We ran ωB97M-V//ωB97X-D3(BJ) on the gas-phase ion-pair formation e⁻ + BiMe3 → BiMe2⁺ + CH3⁻ + e⁻ (remark: not checked against measurements) and found that its thermochemical onset at 0 K is 9.26 eV.
When a Sb-on-B substitution in cubic BP (neutral defects, 1 × 10²⁰ cm⁻³, 300 K, RTA) is calculated with HSE06 (partly with r2SCAN force constants) + T-matrix and Boltzmann transport (remark: the same calculation in r2SCAN missed its lab check; rough, as its electronic state depends on the k-points), the phonon frequency at 50% thermal conductivity accumulation is 5.8 THz and the phonon mean free path Λ corresponding to a normalized cumulative thermal conductivity of 50% is 110 nm.
When a Zn-on-Y substitution in YAl<sub>3</sub>N<sub>4</sub> (Cm, monoclinic) (ordered phase of the alloy) is calculated with DD-RSH-CAM (remark: this charge state isn't settled), the closest zinc–nitrogen distance, charge state +3 is 1.84 angstrom, the off-centre displacement of the Zn atom at charge +3 is 0.56 angstrom, the closest zinc–nitrogen distance, charge state +2 is 1.89 angstrom and the off-centre displacement of the Zn atom at charge +2 is 0.56 angstrom.
When a Sr-on-Zr substitution in monoclinic ZrO<sub>2</sub> (P2<sub>1</sub>/c, monoclinic) (atoms exchanged with reservoirs of the pure elements) is calculated with r2SCAN with HSE06 band edges (remark: not checked against measurements), the defect formation energy at mid-gap is 4.82 eV and the thermodynamically stable charge state at E<sub>F</sub> = E<sub>VBM</sub> + E<sub>g</sub>/2 is -2 e.
We ran r2SCAN-D4//ωB97X-D3(BJ) on the gas-phase abstraction Co(tmeda)Cl2 + H → Co(tmeda)Cl + HCl (tmeda: tetramethylethylenediamine) (remark: the same calculation in ωB97M-V missed its lab check on activation energies; the saddle lies below the separated products) and found that its TS enthalpy relative to isolated reactants (triplet surface, T = 298 K) is -79.7 kJ mol⁻¹.
When H at a vacancy trap on the W sublattice of WN (Pm-3m, cubic) (H coordinated to 3 W, host N in off-lattice positions, vacancy formation energy included, H referenced to H<sub>2</sub> gas and removed W to elemental W) is calculated with r2SCAN+rVV10 on rescaled r2SCAN geometries (remark: not checked against measurements), the solution energy E<sub>sol</sub> excluding zero-point energy is 3.59 eV and the ΔE<sub>sol</sub> (with r2SCAN ZPE correction) is 3.64 eV.
We ran CCSD(T)//ωB97X-D3(BJ) on the gas-phase dissociative electron attachment e⁻ + MgH(vinyl) → Mg(vinyl)⁻ + H (remark: not checked against measurements) and found that its thermochemical onset at 0 K is 1.94 eV.
When the reaction Si-Si + HF → Si-F + H-Si of one molecule with one Si-Si bond in glassy SiO_x at x = 1.5 (Si<sub>44</sub>O<sub>66</sub> structural model) (at one 2.37 Å bond picked for a low product, with the attacked Si bonded to 3 O and 1 Si, and the leaving Si to 2 O and 2 Si at angles of 99°, 109° and 117° to the bond) is calculated with r2SCAN+rVV10 (remark: this method missed its lab check on reaction energies; the glass is a bond-switching model), the reaction energy relative to the gas-phase molecule and the pristine glass (negative = exothermic) is -1.96 eV.
We ran one-shot HSE06 on r2SCAN+rVV10 orbitals and geometries on a free-standing (100) film of 4 cation layers cut from polar orthorhombic (Pca21) HfO2 (polar axis c, with 2 H2O taken up on each face per 25 Å² cell) (remark: not checked against measurements) and found that its E<sub>rel</sub> w.r.t. monoclinic P21/c bulk and H<sub>2</sub>O(g) at 0 K is 87.1 meV per cation and its energy of the parent bulk crystal relative to the bulk monoclinic (P21/c) phase is 71.9 meV per cation.
We ran B2GP-PLYP-D3(BJ)//ωB97X-D3(BJ) on gaseous SiMeEt (name: ethyl(methyl)silicon) (remark: not checked against measurements) and found that its ionisation energy (vertical) is 7.99 eV, its ionization energy (adiabatic) is 7.53 eV, its E(neutral) − E(anion) with both at the neutral equilibrium geometry is 0.32 eV and its anion VDE is 0.52 eV.
When wurtzite-type AlN with calcium substituted on 8.33% and vanadium on 4.17% of the cation sites (stress-free, single Al<sub>42</sub>Ca<sub>4</sub>V<sub>2</sub>N<sub>48</sub> special quasirandom structure, lowest-barrier path found without constraints for polarization reversal in 48 formula units) is calculated with r2SCAN+rVV10 (remark: not checked against measurements), the ferroelectric switching barrier is 66.1 meV per formula unit.
We ran DD-RSH-CAM on B at an interstitial site in ferroelectric LiNbO<sub>3</sub> (remark: a lower state may be missing; a less sure level; this method missed its lab check) and found that its ε(3+/2+) − E<sub>v</sub> is 4.92 eV and its E<sub>c</sub> − ε(3+/2+) is 1.37 eV.
When a free pair of neutral ruthenium and rhenium atoms (lowest electronic state found, classical scattering, repulsive part of the potential, Re projectile on a stationary Ru target, lab-frame energy) is calculated with scalar-relativistic r2SCAN (remark: not checked against measurements), the S<sub>n</sub> at 284 eV is 612 eV Å², the S<sub>n</sub> at 853 eV is 1260 eV Å², the S<sub>n</sub> at 2842 eV is 2530 eV Å² and the S<sub>n</sub> at 8527 eV is 4300 eV Å².
We ran PBEsol ΔSCF on HSE06 geometries on an O atom (bonded to 2 Si at 1.62 to 1.63 Å with an angle of 129°; 3.4 Å from the defect's centre; 2.0 Å into the amorphous SiO2 from the interface) at a Si dangling bond (backed by three Si) with added F (charge 0; 0.6 Å into the Si from the interface) in a stack of nitrided Si(001)/SiO<sub>2</sub> stack (remark: atoms' shifts narrowly missed their lab check; one small model of the interface) and found that its O 1s XPS peak shift toward higher binding energy from the average position inside the amorphous SiO<sub>2</sub> before the defect is introduced is -0.27 eV, its initial-state component of the O 1s binding-energy shift, referenced to the average peak position inside the pristine a-SiO<sub>2</sub> is -0.04 eV and its screening contribution to the O 1s binding-energy shift with respect to the average inside the a-SiO<sub>2</sub> without the defect is -0.23 eV.
When cyclo[CH2CH2CH2CH2CH] adsorbed on Mo/Si-terminated tetragonal MoSi2(110) is calculated with rev-vdW-DF2, the net atoms-in-molecules (AIM) charge of the adsorbate is -0.62 e, the ΔΦ<sub>ads</sub> at an area of 1.25 nm² per adsorbate is -0.52 eV and the highest harmonic vibrational frequency of the adsorbate is 3004 1/cm.
When the bond scission of adsorbed CoH(PF<sub>3</sub>) that gives CoH* and PF<sub>3</sub>* on the Si-terminated (111) surface of CoSi<sub>2</sub> is calculated with optB88-vdW//rev-vdW-DF2 (remark: this method puts whole depositions too far uphill), the ΔE<sub>r</sub> (each adsorbed species calculated separately) is 0.53 eV.
When a Si atom (in C2H7Si; bonded to H and 2 C, and to O of the surface) of the adsorbed product of the step O-SiMe2(NMe2)* → O-SiHMe2* + MeN=CH2 (earlier: SiMe2(NMe2)2 binds at O-H and loses NMe2 as HNMe2) on low-cristobalite SiO<sub>2</sub> (101) facet terminated by single silanols at 4.9/nm² (adsorption density 0.61 nm⁻²) is calculated with r2SCAN ΔSCF on r2SCAN+rVV10 geometries (remark: its lab check passed, but had no case like this; the product may have lower forms), the Si 2p3/2 core-electron binding energy (CEBE) from the adsorbate-free substrate's vacuum level on a scale anchored to one measured line is 106.79 eV, the XPS chemical shift of Si 2p3/2 from the substrate component is -1.85 eV, the initial-state contribution to the Si 2p3/2 core-level shift relative to the substrate peak is -1.70 eV and the relaxation contribution to the Si 2p3/2 chemical shift with respect to the substrate peak is -0.15 eV.
We ran DFT (r2SCAN) on V_O near the a-Al<sub>2</sub>O<sub>3</sub>/a-SiO<sub>2</sub> interface (4.4 Å from interface 1 in a-Al<sub>2</sub>O<sub>3</sub>, coordinated by 3 Al) (remark: one site in one model; shallow levels aren't counted; a lower structure may be missing) and found that its q(E<sub>F</sub> = E<sub>VBM</sub>), a-Al<sub>2</sub>O<sub>3</sub> is 2 e and its stable defect charge for the Fermi level at the bottom of the conduction band of amorphous Al<sub>2</sub>O<sub>3</sub> is 0.00 e.
When a Zn atom (in CH3Zn; bonded to C, and to 2 O of the surface) of reacted ZnMe2 (split into CH3Zn (on O) and CH3 (on In)) on bare non-crystalline InGaZnO<sub>4</sub> (adsorption density 0.86 nm⁻²) is calculated with r2SCAN ΔSCF on r2SCAN+rVV10 geometries (remark: its lab check passed, but had no case like this; one small patch, and a learned potential made the glass; its calibration, in a metal, may not carry over; other products may be lower), the Zn 2p3/2 core-electron binding energy (CEBE) from the adsorbate-free substrate's vacuum level on a scale anchored to one measured line is 1027.33 eV.
We ran LAK on r2SCAN geometries on an O atom (bonded to 2 Ga and 1 Zn; 3.82 Å from the defect) at interstitial H (charge +1; as a hydroxyl; nearest metals Ga at 2.4 Å, In at 2.6 Å, In at 2.7 Å, In at 2.9 Å and In at 3.0 Å) in amorphous In-Ga-Zn oxide (In:Ga:Zn = 1:2:1) (remark: such values missed their lab check; a learned potential made the glass) and found that its nuclear quadrupole coupling constant C_Q of ¹⁷O is 4.94 MHz.
When S on C's site in B4C (Cm) (on the 2a site with 6 B neighbours at a mean 1.74 Å) is calculated with DD-RSH-CAM, the closest sulfur–boron distance, charge state -2 is 1.78 angstrom and the off-centre displacement of the S atom at charge -2 is 0.85 angstrom.
We ran r2SCAN+rVV10//rev-vdW-DF2 on *Ti(NH<sub>3</sub>)I<sub>3</sub> → *Ti(NH<sub>2</sub>)I<sub>3</sub> + *H on the N/Ti-terminated TiN(100) facet (remark: the same calculation in rev-vdW-DF2 missed its lab check) and found that its transition-state energy relative to the adsorbed reactant is 0.52 eV.
We ran DFT (r2SCAN) on Zr_Ru at the (0001) I1 stacking fault in Ru (P6<sub>3</sub>/mmc, hexagonal) (remark: this method missed its lab check) and found that its Δγ per 1% of sites (dilute random solution estimate) is -17.3 mJ/m².
We ran HSE06 on r2SCAN geometries on an In atom (bonded to 5 O; 3.59 Å from the defect) at an O vacancy holding two H (charge 0; as two H on metals; the missing O was bonded to 4 In; nearest metals In at 2.0 Å, In at 2.1 Å, In at 2.9 Å, In at 3.2 Å and In at 3.6 Å) in amorphous In2O3 (remark: such values missed their lab check, which had only other elements; a learned potential made the glass; the structure isn't a minimum in HSE06) and found that its ¹¹⁵In C_Q is 299 MHz.